{"compound": "Fe5Co2Al intermetallic", "space_group": "#51", "method": "r²SCAN", "heat of formation [eV atom⁻¹]": -0.18}